DFT results

According to WC, Al6As4SbP in C222 has a theoretical widest gap near the Fermi level of 1.079 eV and a theoretical gap between filled and empty levels of 1.079 eV.